amorphous 4:1:1 indium-gallium-zinc oxide, In atom (neighbours O at 2.03, 2.07, 2.11 and 2.13 Å; nearest metal Ga at 3.25 Å; 2.49 Å from the defect) at an O vacancy (charge +1; the missing O was bonded to 4 In; nearest metals In at 2.2 Å, In at 2.3 Å, In at 2.5 Å, In at 2.7 Å and Ga at 3.3 Å) | r2SCAN (remark: a learned potential made the glass; it may ionize in a larger cell; this form is never the stable one in HSE06) | s-orbital spin population in the atom's PAW sphere 0.006 electrons | on-site p spin magnetisation within the PAW radius 0.000 electrons | d-orbital spin population in the atom's PAW sphere 0.000 electrons
a-Ga-Zn-O (cation ratio Ga:Zn = 1:5), Zn atom (neighbours O at 1.95, 1.95 and 1.98 Å; nearest metal Zn at 2.65 Å; 1.37 Å from the defect) with the most spin in its sphere at an O vacancy (charge +1; the missing O was bonded to 1 Ga and 3 Zn; nearest metals Zn at 1.4 Å, Zn at 2.1 Å, Zn at 2.2 Å, Ga at 2.3 Å and Zn at 3.4 Å) | HSE06 on r2SCAN geometries (remark: a learned potential made the glass; this form is never the stable one in HSE06) | s-orbital spin population in the atom's PAW sphere 0.073 electrons | on-site p spin magnetisation within the PAW radius 0.071 electrons | d-orbital spin population in the atom's PAW sphere 0.004 electrons
amorphous InGaZnO4 of low density (5.24 g/cm³), In atom (neighbours O at 2.07, 2.11, 2.22, 2.22 and 2.29 Å; nearest metal Ga at 2.79 Å; 5.17 Å from the defect) at an O vacancy (charge +1; the missing O was bonded to 1 In, 1 Ga and 1 Zn; nearest metals Ga at 1.6 Å, Zn at 2.4 Å, In at 3.3 Å, Zn at 3.3 Å and Zn at 3.4 Å) | r2SCAN (remark: a learned potential made the glass; this form is never the stable one in HSE06) | s-orbital spin population in the atom's PAW sphere 0.002 electrons | on-site p spin magnetisation within the PAW radius 0.001 electrons | d-orbital spin population in the atom's PAW sphere 0.000 electrons
a-Ga-Zn-O (cation ratio Ga:Zn = 2:1), Ga atom (neighbours O at 1.83, 1.86 and 1.87 Å; nearest metal Zn at 2.77 Å; 1.63 Å from the defect) with the most spin in its sphere at an O vacancy (charge +1; the missing O was bonded to 3 Ga; nearest metals Ga at 1.6 Å, Ga at 1.9 Å, Ga at 2.2 Å, Zn at 3.4 Å and Ga at 3.5 Å) | HSE06 on r2SCAN geometries (remark: a learned potential made the glass; this form is never the stable one in HSE06) | s-orbital spin population in the atom's PAW sphere 0.070 electrons | on-site p spin magnetisation within the PAW radius 0.093 electrons | d-orbital spin population in the atom's PAW sphere 0.010 electrons